Calculated properties

yttrium metaborate (No. 72) by r2SCAN → shear modulus 64.0 GPa, Young's modulus 169 GPa, Poisson ratio 0.32, density 3.69 g/cm³, hydrostatic bulk modulus 149 GPa, universal anisotropy index 1.7
YCaCsI₆ (No. 163) by r²SCAN+rVV10 → field gradient Vzz (Cs) -1.38 ×10²¹ V/m², field gradient's asymmetry (Cs) 0.00, quadrupole coupling size (Cs) 0.115 MHz, highest NQR line (Cs) 0.025 MHz, field gradient Vzz (Ca) -0.166 ×10²¹ V/m², field gradient's asymmetry (Ca) 0.00
TaTiLaO₆ (No. 33) by r2SCAN → formation energy -3.48 eV/atom
SrBaK₂I₆ (No. 146) by r²SCAN+rVV10 → electrons per atom (filled shells, K 3p) 6.0, band centre from the valence band top (filled shells, K 3p) -12.32 eV, electrons per atom (filled shells, Ba 5p) 6.0, band centre from the valence band top (filled shells, Ba 5p) -11.92 eV, electrons per atom (filled shells, I 5p) 5.8, band centre from the valence band top (filled shells, I 5p) -0.72 eV